Calculated properties

surface reaction RuF5(ads) + AlH2(ads) → RuF4(ads) + AlH2F(ads) on Ru(0001)
functional: RPBE//rev-vdW-DF2
remark: further bonds break past the saddle
ΔE‡ from the separately adsorbed reactants: 0.25 eV

Rh(acac)2* + H* → Rh(acac)* + Hacac* on Rh(211), Hacac: acetylacetone (enol), acac: acetylacetonate
functional: rev-vdW-DF2
remark: this method missed its lab check; only an estimate, as no saddle converged
ΔE‡ from the separately adsorbed reactants: 1.63 eV

reaction CH3NC(CH3)NCH* + O* → CH3NC(CH3)NC* + OH* on the Ir(111) surface
functional: rev-vdW-DF2
remark: this method missed its lab check
ΔE‡ from the separately adsorbed reactants: 1.49 eV

reaction MoI* + H* → Mo* + HI* on Si-terminated hexagonal MoSi2(10-11)
functional: r2SCAN+rVV10//rev-vdW-DF2
remark: the same calculation in rev-vdW-DF2 missed its lab check; the top lies below the separated reactants or products
ΔE‡ from the separately adsorbed reactants: 2.62 eV

TaBr(ads) + H(ads) → Ta(ads) + HBr(ads) on Al-terminated Al3Ta(110)
functional: RPBE//rev-vdW-DF2
remark: a lower minimum lies just before the saddle; the top lies below the separated reactants or products
ΔE‡ from the separately adsorbed reactants: 2.02 eV

c-[C(CHC)CCCHCHCH]* + O* → c-[C(CC)CCCHCHCH]* + OH* on Mo(321)
functional: optB88-vdW//rev-vdW-DF2
remark: the same calculation in rev-vdW-DF2 missed its lab check
ΔE‡ from the separately adsorbed reactants: 1.83 eV

reaction Sc(N(CH3)2)* + H* → Sc* + HN(CH3)2* on Al/Sc-terminated Al3Sc(111)
functional: RPBE//rev-vdW-DF2
remark: the saddle is only one stage's, and another may be higher; DFT didn't follow the whole path
ΔE‡ from the separately adsorbed reactants: 1.00 eV

Al(N(CH3)2)3* + Ti(CH3)Cl3* → Al(N(CH3)2)3Cl* + Ti(CH3)Cl2* on the Al-terminated γ-TiAl(110) surface
functional: rev-vdW-DF2
remark: this method missed its lab check
ΔE‡ from the separately adsorbed reactants: 1.17 eV

the reaction WOCl4* + SiH3* → WOCl3* + SiH3Cl* on W(110)
functional: RPBE//rev-vdW-DF2
ΔE‡ from the separately adsorbed reactants: 0.53 eV